* Y3Cu2Au (P4/mmm), Mössbauer hyperfine parameters of 197Au: r2SCAN quadrupole splitting (Au) -0.75 mm/s, field gradient Vzz (Au) -7.08 ×10²¹ V/m², field gradient's asymmetry (Au) 0.00
* Ir2PtZn4 (Cmmm), Mössbauer hyperfine parameters of 193Ir: r2SCAN quadrupole splitting (Ir) -1.57 mm/s, field gradient Vzz (Ir) -9.37 ×10²¹ V/m², field gradient's asymmetry (Ir) 0.75
* Ti2Co2IrPtZn2 (P-4m2), Mössbauer hyperfine parameters of 193Ir: r2SCAN quadrupole splitting (Ir) -0.25 mm/s, field gradient Vzz (Ir) -1.63 ×10²¹ V/m², field gradient's asymmetry (Ir) 0.01
* BaIr2In9 (P6/mmm), 193Ir Mössbauer spectrum: r2SCAN quadrupole splitting (Ir) -0.15 mm/s, field gradient Vzz (Ir) -1.00 ×10²¹ V/m², field gradient's asymmetry (Ir) 0.00
* Ti3NiIr2Zn2Al (Amm2), 193Ir Mössbauer spectrum: r2SCAN quadrupole splitting (Ir) 1.42 mm/s, field gradient Vzz (Ir) 9.12 ×10²¹ V/m², field gradient's asymmetry (Ir) 0.22
* Ir4Zn2InSn (P4/mmm), Mössbauer hyperfine parameters of 193Ir: r2SCAN quadrupole splitting (Ir) -0.35 mm/s, field gradient Vzz (Ir) -2.10 ×10²¹ V/m², field gradient's asymmetry (Ir) 0.77
* Li2MgIr (P-43m), Mössbauer hyperfine parameters of 193Ir: r2SCAN quadrupole splitting (Ir) 0.10 mm/s, field gradient Vzz (Ir) 0.64 ×10²¹ V/m², field gradient's asymmetry (Ir) 0.00
* AuSn2Bi (R3m), Mössbauer hyperfine parameters of 197Au: r2SCAN+rVV10 quadrupole splitting (Au) 0.75 mm/s, field gradient Vzz (Au) 7.09 ×10²¹ V/m², field gradient's asymmetry (Au) 0.00
* Pt2Ag3Au2 (C2/m), Mössbauer hyperfine parameters of 197Au: r2SCAN quadrupole splitting (Au) -0.65 mm/s, field gradient Vzz (Au) -5.91 ×10²¹ V/m², field gradient's asymmetry (Au) 0.45
* AuInSn (Pnma), Mössbauer hyperfine parameters of 197Au: r2SCAN quadrupole splitting (Au) 0.14 mm/s
* ScTiIrGa (P4mm), 193Ir Mössbauer spectrum: r2SCAN quadrupole splitting (Ir) -2.45 mm/s, field gradient Vzz (Ir) -15.9 ×10²¹ V/m², field gradient's asymmetry (Ir) 0.00
* SrRhIr (Imma), Mössbauer hyperfine parameters of 193Ir: r2SCAN quadrupole splitting (Ir) -1.93 mm/s, field gradient Vzz (Ir) -12.4 ×10²¹ V/m², field gradient's asymmetry (Ir) 0.20
* BaAu4In3 (P4/mmm), Mössbauer hyperfine parameters of 197Au: r2SCAN quadrupole splitting (Au) 0.56 mm/s, field gradient Vzz (Au) 4.76 ×10²¹ V/m², field gradient's asymmetry (Au) 0.81